{"compound": "normal spinel MgAl₂O₄", "system": "Ptᵢ center", "method": "DD-RSH-CAM", "remark": "a lower state may be missing; a charge may not be stable; the carriers may be the host's own; a further charge may be stable; this method missed its lab check", "highest thermodynamically stable charge state [e]": 5}
{"compound": "Si₂H₆* → 2 SiH₃* on N(CH₃)₂-precovered Mo(321) (3.6 N(CH₃)₂/nm²)", "system": "simulation cell of 1.11 nm² in the surface plane", "method": "r²SCAN+rVV10//rev-vdW-DF2", "remark": "the same calculation in rev-vdW-DF2 missed its lab check on clean surfaces' barriers; an adsorbed state may be short-lived; only a state on top of the layer, and a chemisorbed one may have been missed; it may split as it lands; the layer rearranges into a higher form than its reference, and a lower one may exist; getting through the layer probably has a higher barrier; only an estimate, as no saddle converged; the top lies below the separated reactants or products", "activation energy from the adsorbed reactant [eV]": -0.30}
{"compound": "the aqueous cleavage of the Si-N bond of Si(NH2)2(OH)-NHSiH3 (a cluster model of silicon nitride) by acid hydrolysis with H3O⁺", "system": "4 further explicit waters, etchant at 1 mol/L, associative path", "method": "r²SCAN-D4/SMD//B3LYP-D4", "remark": "this method missed its lab check", "relative Gibbs energy of intermediate 4 (adduct, 25 °C, separated reactants taken as zero) [kJ mol⁻¹]": -38.4, "free energy of TS5 (3 H transfers) relative to isolated reactants at 25 °C [kJ mol⁻¹]": -23.4, "free energy of intermediate 5 (adduct) at 25 °C with respect to the separated reactants [kJ mol⁻¹]": -76.4, "Gibbs free energy of TS6 (Si-N bond cleavage) relative to the separated reactants at 25 °C [kJ mol⁻¹]": -51.1, "free energy of the product complex with respect to the isolated reactants at 25 °C [kJ mol⁻¹]": -116.6}
{"compound": "gas-phase dissociation Nb(O)HEt2⁺ (rearranged) → NbHEt2 + O⁺", "method": "ωB97M-V//ωB97X-D3(BJ)", "remark": "not checked against measurements", "ΔE of dissociation at 0 K [eV]": 14.37}
{"compound": "Hf", "space_group": "P6₃/mmc, no. 194", "system": "interstitial chlorine diffusion", "method": "RPBE on rescaled r²SCAN geometries", "remark": "not checked against measurements", "activation energy for migration in the (001) plane neglecting zero-point energy [eV]": 1.89, "activation energy for migration in the (001) plane including r2SCAN zero-point energy [eV]": 1.86}
{"compound": "pyridine adsorbed on chlorinated α-Al2O3(0001), with 5.1 terminal Cl and 5.1 bridging OH per nm²", "system": "coverage 0.73 per nm², reacted: C5H6N (with H from the surface, unbound)", "method": "rev-vdW-DF2//r²SCAN+rVV10", "remark": "not checked against measurements; other products may be lower", "reactive adsorption energy from the gas (negative if exothermic) [eV]": -1.73}
{"compound": "bare Ir(111)", "system": "surface Ir atom (bonded to 9 Ir, and to N of the adsorbate; 0.1 Å above the adsorbate-free surface's top heavy atom) beside reacted SiH2(NHtBu)2 (split into C8H20N2Si (on Ir) and 2 × H (on Ir)), coverage 0.63 per nm²", "method": "r²SCAN on r²SCAN+rVV10 geometries", "remark": "other products may be lower", "atoms-in-molecules (AIM) charge on Ir in the ground state [e]": 0.11, "final-state partial charge on Ir from Bader analysis, including the charge of the core hole [e]": -0.05}
{"compound": "(0001)-oriented wurtzite Ga₀.₆₇Sc₀.₃₃N between short-circuited aluminum-terminated IrAl(001) electrodes", "system": "monodomain layer 8 cation planes thick, lower-fraction cation ordered into zigzag chains, abrupt junctions, IrAl (CsCl prototype) strained to be commensurate with the layer", "method": "LDA on r²SCAN+rVV10 geometries", "remark": "the same calculation in HSE06 missed its lab check", "φBn at the interface where P points from the electrode into the film [eV]": 0.48, "electron injection barrier at the electrode to which the polarization points [eV]": 1.62, "hole barrier height for polarization directed away from the interface [eV]": 2.62, "p-type SBH (polarization into the interface) [eV]": 1.48}
{"compound": "amorphous In-Ga-Zn oxide (In:Ga:Zn = 2:1:1)", "system": "O atom (bonded to 2 In and 1 Ga; to 3 In and 1 Ga without the defect; 3.10 Å from the defect) at interstitial H (charge -1; as H on metal; nearest metals In at 1.8 Å, In at 2.1 Å, In at 2.8 Å, Ga at 3.1 Å and In at 3.2 Å)", "method": "LAK on r²SCAN geometries", "remark": "such values missed their lab check; a learned potential made the glass; usually not the lowest form at this charge", "oxygen-17 quadrupolar coupling C_Q [MHz]": -4.08}
{"compound": "InGaZnO₄", "space_group": "P2/m, no. 10", "system": "Si(Ga)-V(Ga) complex, cation-ordered structure, total magnetic moment 1 μB for q = -1 and 0 μB for q = -2, metastable configuration at q = -1", "method": "HISS", "remark": "one charge is never the lowest (negative U); such barriers missed their lab check, and real ones can be far lower", "electron capture barrier Eb (classical, CCD, initial charge state q = -1) [eV]": 0.09, "Marcus barrier for electron capture in charge state -1 [eV]": 0.14, "Marcus barrier for hole capture in charge state -2 [eV]": 0.07}
{"compound": "*CH₂CHCHC → *CHCHCHC + *H on the Al/Ru-terminated RuAl(110) facet", "method": "r²SCAN+rVV10//rev-vdW-DF2", "remark": "not checked against measurements; the slab's lower magnetic state isn't used", "reaction energy relative to isolated adsorbed species, without coadsorbate interactions [eV]": -0.48}
{"compound": "free-standing (111) slab of polar orthorhombic (Pca21) HfO₂ with 6 cation layers", "system": "polarization along c, 1 OH⁻ added on the face P points toward and 1 H⁺ on the face it points away from, 2 La replacing Hf with 1 O vacancy per 45 Å² cell, dopants in the first cation layer of the face P points toward", "method": "r²SCAN on r²SCAN+rVV10 geometries", "remark": "the same calculation in r2SCAN+rVV10 missed its lab check", "relative energy of La at this site vs. the film center (negative if more stable here) [eV per La]": -1.527}